| crystal | case | method | remark | result |
|---|---|---|---|---|
| PH3/GaAs(110), clean surface | coverage 0.74 per nm², intact | r2SCAN+rVV10 | - | E_def(surface) 0.12 eV; adsorbate deformation energy 0.10 eV; interaction energy between the deformed adsorbate and the deformed surface -1.04 eV; E_ads,nl (nonlocal dispersion part of the adsorption energy) -0.17 eV; change in vibrational zero-point energy (ZPE) due to adsorption 0.07 eV; highest-frequency harmonic mode of the adsorbate 2468 1/cm |
| aniline adsorbed on bare GaN(10-10) | coverage 1.01 per nm², intact | r2SCAN+rVV10 | - | E_def(surface) 0.19 eV; adsorbate deformation energy 0.08 eV; interaction energy between the deformed adsorbate and the deformed surface -2.30 eV; E_ads,nl (nonlocal dispersion part of the adsorption energy) -0.49 eV |
| NH3 adsorbed on bare bixbyite Y2O3(111) | coverage 0.52 per nm², intact | r2SCAN+rVV10 | - | E_def(surface) 0.06 eV; adsorbate deformation energy 0.01 eV; interaction energy between the deformed adsorbate and the deformed surface -1.06 eV; E_ads,nl (nonlocal dispersion part of the adsorption energy) -0.11 eV; change in vibrational zero-point energy (ZPE) due to adsorption 0.08 eV; highest-frequency harmonic mode of the adsorbate 3585 1/cm |
| HO2 on α-cristobalite SiO2(101) with 4.9 single silanols per nm² | coverage 0.61 per nm², intact | r2SCAN+rVV10 | - | E_def(surface) 0.20 eV; adsorbate deformation energy 0.03 eV; interaction energy between the deformed adsorbate and the deformed surface -0.99 eV; E_ads,nl (nonlocal dispersion part of the adsorption energy) -0.10 eV; change in vibrational zero-point energy (ZPE) due to adsorption 0.07 eV; highest-frequency harmonic mode of the adsorbate 2981 1/cm |
| Si(CH3)3Cl/Cu2O(111) (clean surface) | coverage 0.81 per nm², intact | r2SCAN+rVV10 | at best metastable, as a reacted form is lower in r2SCAN+rVV10 | E_def(surface) 0.27 eV; adsorbate deformation energy 0.08 eV; interaction energy between the deformed adsorbate and the deformed surface -1.39 eV; E_ads,nl (nonlocal dispersion part of the adsorption energy) -0.37 eV |
| MeSH adsorbed on Ru(0001), with a quarter layer of O in hcp hollows (2×2) | coverage 0.99 per nm², intact | r2SCAN+rVV10 | - | E_def(surface) 0.05 eV; adsorbate deformation energy 0.02 eV; interaction energy between the deformed adsorbate and the deformed surface -1.72 eV; E_ads,nl (nonlocal dispersion part of the adsorption energy) -0.35 eV; change in vibrational zero-point energy (ZPE) due to adsorption 0.06 eV; highest-frequency harmonic mode of the adsorbate 3162 1/cm |
| CF4 adsorbed on TiN(111), with a full layer of O in the places of the next N | coverage 1.08 per nm², intact | r2SCAN+rVV10 | an idealized termination | E_def(surface) 0.00 eV; adsorbate deformation energy 0.00 eV; interaction energy between the deformed adsorbate and the deformed surface -0.24 eV; E_ads,nl (nonlocal dispersion part of the adsorption energy) -0.18 eV; change in vibrational zero-point energy (ZPE) due to adsorption 0.01 eV; highest-frequency harmonic mode of the adsorbate 1240 1/cm |
| SnCl4 adsorbed on Si(100)-(2×1), with one OH and one H on each dimer, and every OH on the same side of the row | coverage 0.85 per nm², intact | r2SCAN+rVV10 | at best metastable, as a reacted form is lower in r2SCAN+rVV10 | E_def(surface) 0.22 eV; adsorbate deformation energy 0.49 eV; interaction energy between the deformed adsorbate and the deformed surface -1.54 eV; E_ads,nl (nonlocal dispersion part of the adsorption energy) -0.40 eV; change in vibrational zero-point energy (ZPE) due to adsorption 0.02 eV; highest-frequency harmonic mode of the adsorbate 381 1/cm |